{"formula": "palladium at the coincidence-lattice interface of iridium (111) with the titanium-terminated (111) face of TiN", "case": "one solute atom per 1.02 nm², matched at 16:13 surface cells, rotated by 13.9°, TiN strained by 0.8% and 0.8%", "xc": "DFT-PBEsol", "remark": "the same calculation in r2SCAN missed its lab check; an idealized interface, with no sites tried inside the TiN; the conductor would break within itself first", "Rice-Wang change in the work of separation per solute atom (negative if embrittling) (solute on the TiN fracture surface) [eV]": -0.62}
{"formula": "Al at the coincidence interface of Cu(111) with two sheets of 2H-MoS2", "case": "one solute atom per 1.04 nm², matched at 19:12 surface cells, rotated by 6.6°, MoS2 strained by -0.2% and -0.2%", "xc": "r2SCAN+rVV10", "remark": "the same calculation in r2SCAN missed its lab check; an idealized interface, with no sites tried inside the MoS2; includes a transfer of charge that parted faces wouldn't have", "Rice-Wang change in the work of separation per solute atom (negative if embrittling) (solute on the MoS2 fracture surface) [eV]": 2.77, "change in the work of separation per area (solute on the MoS2 fracture surface) [J/m²]": 0.43}
{"formula": "Ni at the coincidence interface of Mo(110) with N-terminated TiN(111)", "case": "one solute atom per 0.98 nm², matched at 14:13 surface cells, rotated by 0.8°, TiN strained by 0.2% and -2.7%", "xc": "DFT-r2SCAN", "remark": "this method missed its lab check; an idealized interface, with no sites tried inside the TiN; the fracture surfaces are metastable", "Rice-Wang change in the work of separation per solute atom (negative if embrittling) (solute on the TiN fracture surface) [eV]": -0.71, "change in the work of separation per area (solute on the TiN fracture surface) [J/m²]": -0.12}
{"formula": "W replacing Sc at the coincidence heterointerface of Al3Sc(111) and the N-terminated (0001) face of WC-prototype TaN", "case": "one solute atom per 0.87 nm², matched at 1:4 surface cells, rotated by 0°, TaN strained by -1.6% and -1.6%", "xc": "DFT-r2SCAN", "remark": "this method missed its lab check; an idealized interface, with no sites tried inside the TaN; the conductor would break within itself first; the fracture surfaces are metastable", "Rice-Wang change in the work of separation per solute atom (negative if embrittling) (solute on the Al3Sc fracture surface) [eV]": -0.76, "change in the work of separation per area (solute on the Al3Sc fracture surface) [J/m²]": -0.14}
{"formula": "tin impurity at the CSL Σ9 (221)[1-10] symmetric tilt boundary in fcc rhodium", "case": "one solute atom per 0.87 nm²", "xc": "DFT-PBEsol", "remark": "only its sign in r2SCAN was checked against measurements", "Rice-Wang change in the work of separation per solute atom (negative if embrittling) (solute left where the cleavage finds it) [eV]": -0.97}
{"formula": "Pd at the coincidence interface of Ru(0001) with bcc Ta(110)", "case": "one solute atom per 0.76 nm², matched at 6:5 surface cells, rotated by 19.5°, Ta strained by 0.2% and -1.8%", "xc": "DFT-r2SCAN", "remark": "this method missed its lab check; an idealized interface, with no sites tried inside the Ta; the conductor would break within itself first", "Rice-Wang change in the work of separation per solute atom (negative if embrittling) (solute on the Ta fracture surface) [eV]": -1.22, "change in the work of separation per area (solute on the Ta fracture surface) [J/m²]": -0.26}
{"formula": "Ga at the Σ5 (001) twist grain boundary in fcc Cu", "case": "one solute atom per 0.64 nm²", "xc": "DFT-PBEsol", "remark": "only its sign in r2SCAN was checked against measurements", "Rice-Wang change in the work of separation per solute atom (negative if embrittling) (solute at its most stable site on either fracture surface) [eV]": -0.27}
{"formula": "H segregated to the coincidence interface between W(001) and TiN(001)", "case": "one solute atom per 0.80 nm², matched at 8:9 surface cells, rotated by 45°, TiN strained by -0.2% and -0.2%", "xc": "RPBE", "remark": "the same calculation in r2SCAN missed its lab check; an idealized interface, with no sites tried inside the TiN", "Rice-Wang change in the work of separation per solute atom (negative if embrittling) (solute on the W fracture surface) [eV]": -0.72}
{"formula": "germanium at the (11-21)[1-100] symmetric tilt grain boundary in hcp ruthenium", "case": "one solute atom per 0.84 nm²", "xc": "DFT-r2SCAN", "remark": "only its sign was checked against measurements; the host has moments that may be an artifact", "Rice-Wang change in the work of separation per solute atom (negative if embrittling) (solute left where the cleavage finds it) [eV]": -1.81, "change in the work of separation per area (solute left where the cleavage finds it) [J/m²]": -0.35}
{"formula": "H at the coincidence boundary between Ru (0001) and trigonal α-quartz SiO2 (0001) terminated by O", "case": "one solute atom per 0.82 nm², matched at 13:4 surface cells, rotated by 13.9°, SiO2 strained by -0.9% and -0.9%", "xc": "DFT-r2SCAN", "remark": "this method missed its lab check; an idealized interface, with no sites tried inside the SiO2; includes a shift of the silica, which depends on the coverage; the fracture surfaces are metastable; the bare oxygen-rich face may have a lower form", "Rice-Wang change in the work of separation per solute atom (negative if embrittling) (solute on the Ru fracture surface) [eV]": 0.38, "change in the work of separation per area (solute on the Ru fracture surface) [J/m²]": 0.07}
{"formula": "Cl-for-Si substitution at the coincidence interface of Ru(0001) on tetragonal MoSi2(110)", "case": "one solute atom per 1.24 nm², matched at 7:19 surface cells, rotated by 4.2°, Ru strained by 1.6% and 1.3%", "xc": "DFT-PBEsol", "remark": "the same calculation in r2SCAN missed its lab check; an idealized interface, with no sites tried inside the Ru; the conductor would break within itself first", "Rice-Wang change in the work of separation per solute atom (negative if embrittling) (solute on the Ru fracture surface) [eV]": -3.05}
{"formula": "C substituting for Si at the coincidence interface of C54 TiSi2(001) with two sheets of graphene", "case": "one solute atom per 0.59 nm², matched at 1:4 surface cells, rotated by 0.1°, graphene strained by -2.8% and -3.4%, with a the shortest axis and c the longest", "xc": "RPBE+D4", "remark": "the same calculation in r2SCAN missed its lab check; an idealized interface, with no sites tried inside the graphene; the fracture surfaces are metastable", "Rice-Wang change in the work of separation per solute atom (negative if embrittling) (solute on the TiSi2 fracture surface) [eV]": -0.70}